At the r²SCAN with HSE06 band edges level, a Na-on-Zr substitution in orthorhombic PbZrO3 (with the pure elements as reservoirs) (remark: not checked against measurements) shows a formation energy for E_F in the middle of the band gap of 6.47 eV and a thermodynamically stable charge state at E_F = E_VBM + E_g/2 of -3 e. According to HSE06, interstitial Ti in YAG (Y3Al5O12) (Ia-3d) (with the pure elements as reservoirs) (remark: a lower state may be missing; a hybrid suits this metal reservoir poorly; not checked against measurements) has a formation energy for E_F in the middle of the band gap of 0.83 eV, a thermodynamically stable charge state at E_F = E_VBM + E_g/2 of 3 e, a defect formation energy of the +4 charge state for E_F at the valence band edge of -11.25 eV, a defect formation energy of the +3 charge state for E_F at the valence band edge of -8.61 eV, a defect formation energy of the +2 charge state for E_F at the valence band edge of -4.46 eV and a defect formation energy of the 0 charge state for E_F at the valence band edge of 6.87 eV. According to r²SCAN with HSE06 band edges, a Hf-on-In substitution in indium nitride (InN) (with the pure elements as reservoirs) (remark: an unsure finite-size correction; not checked against measurements) has a formation energy for E_F in the middle of the band gap of -5.07 eV and a thermodynamically stable charge state at E_F = E_VBM + E_g/2 of 1 e. According to r²SCAN+rVV10 with HSE06 band edges, interstitial Zn in wurtzite CdSe (P63mc) (with the pure elements as reservoirs) (remark: a lower state may be missing; the guest may have taken a host atom's site; not checked against measurements) has a formation energy for E_F in the middle of the band gap of 0.32 eV and a thermodynamically stable charge state at E_F = E_VBM + E_g/2 of 2 e. At the rev-vdW-DF2 with HSE06 band edges level, a H-on-N substitution in beta-Si3N4 (on the 2c site with 3 Si neighbours at a mean 1.73 Å, with the pure elements as reservoirs) (remark: not checked against measurements) shows a formation energy for E_F in the middle of the band gap of 5.13 eV and a thermodynamically stable charge state at E_F = E_VBM + E_g/2 of 0.00 e. At the HSE06 level, Mn on C's site in 3C-SiC (F-43m) (with the pure elements as reservoirs) (remark: a hybrid suits this metal reservoir poorly; not checked against measurements) shows a formation energy for E_F in the middle of the band gap of 4.89 eV, a thermodynamically stable charge state at E_F = E_VBM + E_g/2 of 2 e, a defect formation energy of the +2 charge state for E_F at the valence band edge of 2.66 eV, a defect formation energy of the +1 charge state for E_F at the valence band edge of 4.22 eV and a defect formation energy of the 0 charge state for E_F at the valence band edge of 6.32 eV. At the HSE06 level, interstitial Au in 2H-MoS2 (P63/mmc) (with the pure elements as reservoirs) (remark: a lower state may be missing; not checked against measurements) shows a formation energy for E_F in the middle of the band gap of 2.64 eV, a thermodynamically stable charge state at E_F = E_VBM + E_g/2 of 1 e, a defect formation energy of the +1 charge state for E_F at the valence band edge of 1.92 eV and a defect formation energy of the -1 charge state for E_F at the valence band edge of 4.49 eV. According to rev-vdW-DF2 with HSE06 band edges, interstitial Al in alpha-SnO (P4/nmm) (with the pure elements as reservoirs) (remark: an unsure finite-size correction; a lower state may be missing; not checked against measurements) has a formation energy for E_F in the middle of the band gap of 0.58 eV and a thermodynamically stable charge state at E_F = E_VBM + E_g/2 of 1 e. According to r²SCAN with HSE06 band edges, a C-on-B substitution in Al7 B1 N8 (Cm) (an ordered alloy, with the pure elements as reservoirs) (remark: not checked against measurements) has a formation energy for E_F in the middle of the band gap of 4.49 eV and a thermodynamically stable charge state at E_F = E_VBM + E_g/2 of 1 e. At the rev-vdW-DF2 with HSE06 band edges level, interstitial Zn in gallium arsenide (GaAs) (with the pure elements as reservoirs) (remark: a lower state may be missing; not checked against measurements) shows a formation energy for E_F in the middle of the band gap of 2.33 eV and a thermodynamically stable charge state at E_F = E_VBM + E_g/2 of 2 e. At the HSE06 level, a Rh-on-Si substitution in Ge1 Si3 (P-4m2) (an ordered alloy, on the 1c site with 4 Si neighbours at a mean 2.36 Å, with the pure elements as reservoirs) (remark: a hybrid suits this metal reservoir poorly; not checked against measurements) shows a formation energy for E_F in the middle of the band gap of 0.38 eV, a thermodynamically stable charge state at E_F = E_VBM + E_g/2 of 0.00 e, a defect formation energy of the +1 charge state for E_F at the valence band edge of -0.05 eV, a defect formation energy of the 0 charge state for E_F at the valence band edge of 0.38 eV and a defect formation energy of the -1 charge state for E_F at the valence band edge of 1.05 eV. According to rev-vdW-DF2 with HSE06 band edges, a N-on-O substitution in anatase TiO2 (I41/amd) (with the pure elements as reservoirs) (remark: not checked against measurements) has a formation energy for E_F in the middle of the band gap of 4.39 eV and a thermodynamically stable charge state at E_F = E_VBM + E_g/2 of 4 e. At the r²SCAN+rVV10 with HSE06 band edges level, a Br-on-Te substitution in alpha-GeTe (R3m) (with the pure elements as reservoirs) (remark: not checked against measurements) shows a formation energy for E_F in the middle of the band gap of 0.19 eV and a thermodynamically stable charge state at E_F = E_VBM + E_g/2 of 1 e. At the HSE06 level, a Ga-on-As substitution in α-As2Te3 (on the 4i site with 6 Te neighbours at a mean 2.88 Å, with the pure elements as reservoirs) (remark: not checked against measurements) shows a formation energy for E_F in the middle of the band gap of -0.60 eV, a thermodynamically stable charge state at E_F = E_VBM + E_g/2 of 0.00 e and a defect formation energy of the 0 charge state for E_F at the valence band edge of -0.60 eV. At the rev-vdW-DF2 with HSE06 band edges level, interstitial K in diamond-cubic Ge (Fd-3m) (with the pure elements as reservoirs) (remark: an unsure finite-size correction; a lower state may be missing; not checked against measurements) shows a formation energy for E_F in the middle of the band gap of 2.88 eV and a thermodynamically stable charge state at E_F = E_VBM + E_g/2 of 1 e. According to r²SCAN with HSE06 band edges, interstitial C in HfO2 (P42/nmc) (with the pure elements as reservoirs) (remark: a lower state may be missing; not checked against measurements) has a formation energy for E_F in the middle of the band gap of 4.28 eV and a thermodynamically stable charge state at E_F = E_VBM + E_g/2 of 4 e. According to r²SCAN with HSE06 band edges, Sb on Nb's site in B-Nb2O5 (C2/c) (with the pure elements as reservoirs) (remark: not checked against measurements) has a formation energy for E_F in the middle of the band gap of 5.07 eV and a thermodynamically stable charge state at E_F = E_VBM + E_g/2 of 0.00 e. According to r²SCAN with HSE06 band edges, B on Si's site in α-quartz SiO2 (P3221) (with the pure elements as reservoirs) (remark: not checked against measurements) has a formation energy for E_F in the middle of the band gap of 2.86 eV and a thermodynamically stable charge state at E_F = E_VBM + E_g/2 of -1 e. According to r²SCAN with HSE06 band edges, interstitial C in fluorite CeO2 (with the pure elements as reservoirs) (remark: a lower state may be missing; not checked against measurements) has a formation energy for E_F in the middle of the band gap of 1.15 eV and a thermodynamically stable charge state at E_F = E_VBM + E_g/2 of 4 e. According to HSE06, a Mo-on-Sc substitution in scandium aluminum nitride (ScAl7N8) (Cm) (an ordered alloy, with the pure elements as reservoirs) (remark: a hybrid suits this metal reservoir poorly; not checked against measurements) has a formation energy for E_F in the middle of the band gap of 4.13 eV, a thermodynamically stable charge state at E_F = E_VBM + E_g/2 of 1 e, a defect formation energy of the +3 charge state for E_F at the valence band edge of -1.83 eV, a defect formation energy of the +2 charge state for E_F at the valence band edge of -0.50 eV, a defect formation energy of the +1 charge state for E_F at the valence band edge of 1.44 eV and a defect formation energy of the 0 charge state for E_F at the valence band edge of 5.42 eV. According to rev-vdW-DF2 with HSE06 band edges, interstitial Cl in tetragonal BaTiO3 (P4mm) (with the pure elements as reservoirs) (remark: the perfect host is probably unstable at 0 K; a lower state may be missing; the guest may have taken a host atom's site; not checked against measurements) has a formation energy for E_F in the middle of the band gap of 3.38 eV and a thermodynamically stable charge state at E_F = E_VBM + E_g/2 of 1 e. At the rev-vdW-DF2 with HSE06 band edges level, interstitial Cl in gallium antimonide (GaSb) (with the pure elements as reservoirs) (remark: an unsure finite-size correction; a lower state may be missing; not converged with the cell's size; not checked against measurements) shows a formation energy for E_F in the middle of the band gap of 0.73 eV and a thermodynamically stable charge state at E_F = E_VBM + E_g/2 of 1 e. According to rev-vdW-DF2 with HSE06 band edges, Nb on W's site in 2H-WS2 (P63/mmc) (with the pure elements as reservoirs) (remark: not checked against measurements) has a formation energy for E_F in the middle of the band gap of -1.38 eV and a thermodynamically stable charge state at E_F = E_VBM + E_g/2 of -1 e. According to HSE06, a H-on-Te substitution in zinc telluride (ZnTe) (with the pure elements as reservoirs) (remark: not checked against measurements) has a formation energy for E_F in the middle of the band gap of 2.99 eV, a thermodynamically stable charge state at E_F = E_VBM + E_g/2 of 1 e, a defect formation energy of the +1 charge state for E_F at the valence band edge of 1.83 eV, a defect formation energy of the -1 charge state for E_F at the valence band edge of 4.69 eV and a defect formation energy of the -2 charge state for E_F at the valence band edge of 6.65 eV.